DFT results

Formula	Case	Method	Remark	ΔE‡ from the separately adsorbed reactants [eV]
Langmuir–Hinshelwood step cyclo[C(CHCH)CH(O)CHCHCHCH](a) + O(a) → cyclo[C(CHC)CH(O)CHCHCHCH](a) + OH(a) over Ru(10-15)	-	r2SCAN+rVV10//rev-vdW-DF2	the same calculation in rev-vdW-DF2 missed its lab check	1.43
the reaction Mo(acac)3* + H* → Mo(acac)2* + Hacac* on Mo(110)	Hacac: acetylacetone (enol), acac: acetylacetonate	optB88-vdW//rev-vdW-DF2	the same calculation in rev-vdW-DF2 missed its lab check; the saddle is only one stage's, and another may be higher; a much lower path may exist; DFT didn't follow the whole path	2.14